At the r²SCAN level, Ga₂PdNiZr₈ in P422, tetragonal shows an enthalpy of formation of -0.45 eV atom⁻¹.
According to BEEF-vdW, C₈H₂Cl₄O₄ in C2/m, monoclinic has a calculated electronic band gap of 3.48 eV.
At the r²SCAN level, CdHgZn2S4 in I-42m shows an enthalpy of formation of -0.72 eV atom⁻¹.
According to r²SCAN, thortveitite-type Sc₂Ge₂O₇ (pressurized to 3 GPa) has a strong-absorption onset (α = 10 μm⁻¹) of 5.587 eV, an optical reflectance for 589 nm light of 9.836 %, a real refractive index (589 nm) of 1.914, an extinction coefficient k at 589 nm of 0.000, a real refractive index (193 nm) of 2.556 and an extinction coefficient k at 193 nm of 0.660. When Sc2Ge2O7 (C2/m) at ambient pressure is measured, the refractive index is 1.847.
At the r²SCAN+D3(BJ) level, SiSeS in P-4m2, tetragonal (in the GeSeS lattice) (remark: doubtful: a control may not isolate what it is meant to, or may not be quite as described) shows a G_VRH of 19.96 GPa, an isotropic Young's modulus in the Voigt–Reuss–Hill (VRH) scheme of 47.72 GPa, a C11 of 137.5 GPa, a C12 of -10.75 GPa, a C13 of 7.14 GPa and a C44 of 11.50 GPa.
According to PBEsol, CoIrSr₂Si₂ in P-4m2, tetragonal has an electronic density of states near the Fermi level (within about 0.2 eV) of 0.531 states/eV per atom, a G_VRH of 32.74 GPa, an isotropic Young's modulus in the Voigt–Reuss–Hill (VRH) scheme of 77.26 GPa, a C11 of 138.4 GPa, a C12 of 39.94 GPa and a C13 of 20.87 GPa.
According to HSE06, Al₂FeZr₄O in P-3m1, trigonal (in the Ti₄FeAl₂O lattice) has a calculated electronic band gap of 0.00 eV.
At the EAM (force field) level, AlFe₂Ti in P4/mmm, tetragonal ((100) in-plane biaxial strain of -2.25%) (remark: without LO-TO splitting) shows a maximum zone-center phonon frequency (no LO-TO splitting) of 271 cm^-1.
At the PBEsol level, Ta₂Sr₂O₇ in Cmc2₁, orthorhombic shows a me* of 0.68 m₀.
At the r²SCAN level, Al₂Ni₅Ti₃ in P4/mmm, tetragonal shows an enthalpy of formation of -0.49 eV atom⁻¹.
According to PET-MAD-S 1.6 (machine-learned potential), TaMoN2 in Pmm2 has a minimum optical phonon frequency ω_min at the Γ point (imaginary modes negative) of 136.3 cm^-1.
According to PBEsol, RaAs₂O₆ in P-31m, trigonal has a minimum optical phonon frequency ω_min at the Γ point (imaginary modes negative) of 82.18 cm^-1.
At the DSH level, HgPb₂O₂Cl₂ in C2/m, monoclinic (+2.4% biaxial (010) strain at constant perpendicular cell length) shows a calculated minimum direct band gap of 4.307 eV and a median optical excitation energy of 8.089 eV.
At the PBEsol level, ScNiNSe in P4/mmm shows a density ρ of 5.871 g/cm3, a ⟨dNN⟩ of 2.303 angstrom, an a-axis lattice constant of 3.257 angstrom, a cell length c of 5.241 angstrom and a ⟨dNN⟩ (Se site, 6-fold coordination) of 2.409 angstrom.
According to PBEsol, ordered Cs₂AuP₀.₅Sb₀.₅ in Amm2, orthorhombic has a V/N of 37.1 Å3/atom.
According to PET-OMat-S (machine-learned potential), AlAgYLa in P4mm, tetragonal (remark: without LO-TO splitting) has a maximum zone-center phonon frequency (no LO-TO splitting) of 216 cm^-1.